Simulation summary

A (010) film of Pd8AgZn2 (about 10 Å thick (on the ordered crystal's own axes)) was studied in DFT (PBEsol), where its work function equals 4.99 eV.
Within r2SCAN+rVV10, ZrCoSi (#62) is found to have a density of states within about 0.4 eV of the Fermi level of 0.651 states/eV per atom.
Within MACE-MPA-0+D3(BJ) (machine-learned potential), Au_Cd in wurtzite-stannite copper cadmium germanium sulfide (#31) (sublattice concentration 1/4) is found to have a substitution energy of 1.46 eV.
L12 PdCu₃ was studied in rev-vdW-DF2, where its density of states within about 0.4 eV of the Fermi level equals 0.380 states/eV per atom.
Cl_Se (site 2 of 5) in TaSn₄Se₁₀ (#164) (sublattice concentration 1/30) was studied in HSE06+D3(BJ), where its density of states within about 0.4 eV of the Fermi level equals 0.209 states/eV per atom.
A nanosheet of SnSSe (#15) (2 monolayers) was studied in r2SCAN+rVV10, where its electron affinity equals 5.23 eV.
The (001) surface of Ti2Sn (Cmcm) (6.6 Å film) was studied in BEEF-vdW, where its calculated band gap equals 0.00 eV.
Within DFT (PBEsol), a neutral Sr-on-Ca antisite (site 3 of 3) in SrCa3Ag4 (Pmm2) (32-atom cell, from the pure elements) is found to have a defect formation energy of 0.09 eV.
The (10-10) surface of In2AlAs3 (P63mc) (10.9 Å film) was studied in HLE17, where its ionization energy equals 6.10 eV.
Zr₂Ag₃ (#129) was studied in r2SCAN+D3(BJ)-ATM, where its density of states within about 0.2 eV of the Fermi level equals 0.596 states/eV per atom.
Within PET-OMat-S (machine-learned potential), neutral V_Al (next to 11 Al and 1 In) in InAl₈ (#139) (Al-rich environment, 27 atoms per supercell) is found to have a defect formation energy of 0.38 eV.
Lu_Nb in Nb₃Ir (#223) (doped with 8.33% lutetium) was studied in HISS, where its density of states within about 0.4 eV of the Fermi level equals 0.380 states/eV per atom.
the (100) W₂B₃ surface (#44) (slab thickness = 9.1 Å) was studied in DFT (PBEsol), where its density of states within about 0.2 eV of the Fermi level equals 0.306 states/eV per atom.
Within r2SCAN meta-GGA, Pb_Ge in Ge₃Si₃N₈ (#174) (sublattice concentration 1/6) is found to have a median energy of the optical transitions of 9.226 eV.
Ge_O in hexagonal delafossite ScCuO₂ (sublattice concentration 1/16) was studied in MACE-MPA-0 (machine-learned potential), where its substitution energy equals 6.30 eV.
Within HSE06 hybrid DFT, the (100) surface of ZrCoPt2 (I4/mmm) (3.9 Å film) (remark: doubtful: it includes the strain energy of another functional's geometry) is found to have a surface energy of 2.21 J/m2.
Within r2SCAN+D4, Bi₄Se₃SCl₄ (#6) is found to have a volume of 27.8 Å³/atom.
Within DFT (PBEsol), Sn_In (site 1 of 3) in Pt₃In₂ (#194) (sublattice concentration 1/16) is found to have a substitution energy of 0.01 eV.
Within HSE06 hybrid DFT, RuNi₂Cu₂ (#166) (remark: doubtful: it includes the strain energy of another functional's geometry) is found to have an energy of formation of 0.18 eV/atom.
The (11-20) surface of Cs4KH5 (R-3m) (8.6 Å film) was studied in GAM, where its ionization energy equals 3.05 eV.
Within TM, the (100) MoPt₅ surface (#65) (slab thickness = 7.8 Å) is found to have a density of states within about 0.2 eV of the Fermi level of 0.987 states/eV per atom.
A neutral H interstitial in Cs2IrPdO6 (P-3m1) (30-atom cell, from the pure elements) was studied in r2SCAN meta-GGA (remark: not the ground state), where its defect formation energy equals -0.94 eV.
Within PET-OMAD-S (machine-learned potential), neutral V_Ba in BaAu₂GeSn (#129) (pure-element reservoirs, 30-atom supercell) is found to have a defect formation energy of 3.54 eV.
Within PBEsol+SOC, Li_Nb in monoclinic wolframite scandium niobate (sublattice concentration 1/4) is found to have a net spin moment of the cell of 4 μB, a largest spin moment on one atom of 0.663 μB and a largest orbital moment on one atom, in size of 0.005 μB.
Y₂GaTe (#15) was studied in DFT-LDA, where its density of states within about 0.4 eV of the Fermi level equals 0.604 states/eV per atom.
the (110) B₂NP surface (#26) (slab thickness = 7.5 Å) was studied in HLE17, where its calculated smallest direct gap equals 2.036 eV.
The (010) surface of In5PAsSb3 (Imm2) (8.9 Å film) was studied in PET-OMAD-S (machine-learned potential), where its surface energy equals 0.45 J/m2.
Within HISS, the (112̄0) InAl₃PAs₃ surface (#160) (slab thickness = 10.1 Å) is found to have an electron affinity of 4.25 eV.
NbW₂Mo₄ (#69) was studied in DFT (PBEsol), where its volume equals 15.7 Å³/atom.
Within r2SCAN meta-GGA, Au_Ru in La₃Ru (#62) (sublattice concentration 1/8) is found to have a lattice constant a of 7.340 Å, a lattice constant b of 10.06 Å, a lattice constant c of 6.802 Å, a mean distance from the doped site to its 6 nearest neighbours of 3.117 Å and a change in volume per atom of 0.739 %.
Within HSE06 hybrid DFT, the (10-11) surface of Ir4Rh (R-3m) (7.0 Å film) is found to have a calculated band gap of 0.00 eV.
Within HSE06 hybrid DFT, CsBe₂I₅ (#5) is found to have a lattice constant a of 12.12 Å, a lattice constant b of 6.300 Å and a lattice constant c of 8.469 Å.